YScPd in No. 157, neutral Pd vacancy defect (9-fold site), 27-atom cell
functional: r2SCAN+D3(BJ)-ATM
density of states within about 0.4 eV of the Fermi level: 1.082 states/eV per atom

MnCo3Ga2 in No. 164, neutral Ga antisite on the Mn site, 36-atom cell
functional: GGA-PBEsol
density of states within about 0.4 eV of the Fermi level: 0.630 states/eV per atom
spin polarisation near the Fermi level: 36.76 %
net spin moment of the cell: 22.4 μB
largest spin moment on one atom: 2.870 μB

NiAs-type aluminum phosphide
functional: HSEsol
density of states within about 0.4 eV of the Fermi level: 0.115 states/eV per atom

D022 VPd3, Mo replacing vanadium, 12.5% Mo
functional: GGA-PBEsol
remark: doubtful
density of states within about 0.4 eV of the Fermi level: 0.847 states/eV per atom
spin polarisation near the Fermi level: 13.24 %
net spin moment of the cell: 1.721 μB
largest spin moment on one atom: 1.092 μB

ZrMnZn3Cu in R3m
functional: DFT-LDA
density of states within about 0.4 eV of the Fermi level: 0.655 states/eV per atom
spin polarisation near the Fermi level: -73.62 %
shear modulus (Hill average): 74.30 GPa
Young's modulus (Hill average): 191.0 GPa
highest zone-centre vibration of the computed cell: 351.2 cm⁻¹
largest spin moment on one atom: 2.492 μB

Zr4CoNi3 in No. 25, W replacing Zr (next to 4 Co and 3 Ni), 1 in 16
functional: GGA-PBEsol
density of states within about 0.4 eV of the Fermi level: 0.773 states/eV per atom

Ti5Nb5Mo2 in C2/m
functional: r2SCAN+D3(BJ)-ATM
density of states within about 0.4 eV of the Fermi level: 1.354 states/eV per atom

Ba3MgO in No. 221
functional: HISS
density of states within about 0.4 eV of the Fermi level: 0.744 states/eV per atom

Zr3RuAl3Ge2 in No. 157, Ga replacing Ge, 1 in 6
functional: LDA (VWN)
density of states within about 0.4 eV of the Fermi level: 0.533 states/eV per atom

L10 NiPt, Al replacing Ni, 1 in 16
functional: r2SCAN+rVV10
density of states within about 0.4 eV of the Fermi level: 0.990 states/eV per atom
spin polarisation near the Fermi level: -59.79 %
net spin moment of the cell: 19.03 μB
largest spin moment on one atom: 1.005 μB

HfTiCr4 in F-43m, neutral Cr-on-Ti antisite, 24-atom cell
functional: SCAN+rVV10
density of states within about 0.4 eV of the Fermi level: 0.691 states/eV per atom

Ta3NbMn2Ru6 in I4mm
functional: GGA-PBEsol
density of states within about 0.4 eV of the Fermi level: 0.669 states/eV per atom
spin polarisation near the Fermi level: 14.76 %
largest spin moment on one atom: 3.558 μB
energy of mixing from Ta2MnRu3 and Nb2MnRu3 in the P4/mmm structure: -0.182 meV/atom

Ba3Cu4P4 in P-3m1, Zr substituting for Ba (site 2 of 2), 1 in 9
functional: r2SCAN+SOC
density of states within about 0.4 eV of the Fermi level: 0.346 states/eV per atom

NbFePd14 in No. 123, neutral Pd vacancy defect (site 3 of 5), 32-atom cell
functional: GGA-PBEsol
density of states within about 0.4 eV of the Fermi level: 1.073 states/eV per atom
spin polarisation near the Fermi level: -10.87 %
largest spin moment on one atom: 3.316 μB

Cs2NbClI5 in No. 107, Te replacing Cl, 1 in 4
functional: WC
density of states within about 0.4 eV of the Fermi level: 0.687 states/eV per atom

Nb6NiAu in Pm-3, Pt substituting for Ni, 1 in 4
functional: MS-PBEl
density of states within about 0.4 eV of the Fermi level: 1.126 states/eV per atom

Ca2Pd4AgSb3 in No. 115
functional: WC
density of states within about 0.4 eV of the Fermi level: 0.447 states/eV per atom

Ta8CrMo11C8N12 in P3m1
functional: rev-vdW-DF2
density of states within about 0.4 eV of the Fermi level: 0.254 states/eV per atom

LaCu7O12 in Im-3, neutral La-on-Cu antisite (6-fold site), 40-atom cell
functional: HSE03
density of states within about 0.4 eV of the Fermi level: 0.175 states/eV per atom

MgYPt6 in No. 123, neutral Pt antisite on the Mg site, 32-atom cell
functional: r²SCAN
density of states within about 0.4 eV of the Fermi level: 0.778 states/eV per atom

Ba2LaIrO6 in R-3, F substituting for O, 1 in 18
functional: r²SCAN
density of states within about 0.4 eV of the Fermi level: 0.291 states/eV per atom
spin polarisation near the Fermi level: -85.80 %
net spin moment of the cell: 5 μB
largest spin moment on one atom: 0.942 μB

NbWGeSi3 in No. 99, neutral W antisite on the Nb site, 24-atom cell
functional: r2SCAN+rVV10
density of states within about 0.4 eV of the Fermi level: 0.229 states/eV per atom

B8 aluminum arsenide
functional: r2SCAN-L
density of states within about 0.4 eV of the Fermi level: 0.209 states/eV per atom

Ba3CaCo2Na2N2 in No. 69
functional: GGA-PBEsol
density of states within about 0.4 eV of the Fermi level: 0.566 states/eV per atom
shear modulus (Hill average): 25.71 GPa
Young's modulus (Hill average): 65.45 GPa
highest zone-centre vibration of the computed cell: 766.6 cm⁻¹
Poisson's ratio (Hill average): 0.273
longitudinal speed of sound in a polycrystal: 4.198 km/s